Computed values

gaseous Cu(CO) (name: carbonylcopper) was studied in binary-encounter-Bethe (BEB) theory on Hartree-Fock orbitals with an ωB97M-V threshold (remark: not checked against measurements; Hartree-Fock's electronic state may differ from DFT's), where its total electron-impact ionization cross section at 50 eV equals 5.51 Å², its total electron-impact ionization cross section at 70 eV equals 5.93 Å², its total electron-impact ionization cross section at 100 eV equals 6.00 Å², its total electron-impact ionization cross section at 200 eV equals 5.34 Å², its total electron-impact ionization cross section at 500 eV equals 3.64 Å² and its total electron-impact ionization cross section at 1000 eV equals 2.39 Å².
Within binary-encounter-Bethe (BEB) theory on Hartree-Fock orbitals with an ωB97M-V threshold, gaseous AlMe(NHtBu) (name: (tert-butylamido)(methyl)aluminium) (remark: not checked against measurements) is found to have a total electron-impact ionization cross section at 50 eV of 18.3 Å², a total electron-impact ionization cross section at 70 eV of 19.1 Å², a total electron-impact ionization cross section at 100 eV of 18.4 Å², a total electron-impact ionization cross section at 200 eV of 14.4 Å², a total electron-impact ionization cross section at 500 eV of 8.31 Å² and a total electron-impact ionization cross section at 1000 eV of 5.01 Å².
gaseous RhCp(chd) (name: (1,3-cyclohexadiene)(cyclopentadienyl)rhodium) was studied in binary-encounter-Bethe (BEB) theory on Hartree-Fock orbitals with an ωB97M-V threshold (remark: not checked against measurements; Hartree-Fock's electronic state may differ from DFT's), where its total electron-impact ionization cross section at 50 eV equals 28.4 Å², its total electron-impact ionization cross section at 70 eV equals 30.1 Å², its total electron-impact ionization cross section at 100 eV equals 29.4 Å², its total electron-impact ionization cross section at 200 eV equals 23.5 Å², its total electron-impact ionization cross section at 500 eV equals 13.9 Å² and its total electron-impact ionization cross section at 1000 eV equals 8.45 Å².
gaseous TiMe3 (name: trimethyltitanium) was studied in binary-encounter-Bethe (BEB) theory on Hartree-Fock orbitals with an ωB97M-V threshold (remark: not checked against measurements; Hartree-Fock's electronic state may differ from DFT's), where its total electron-impact ionization cross section at 50 eV equals 12.8 Å², its total electron-impact ionization cross section at 70 eV equals 13.4 Å², its total electron-impact ionization cross section at 100 eV equals 13.0 Å², its total electron-impact ionization cross section at 200 eV equals 10.2 Å², its total electron-impact ionization cross section at 500 eV equals 5.96 Å² and its total electron-impact ionization cross section at 1000 eV equals 3.61 Å².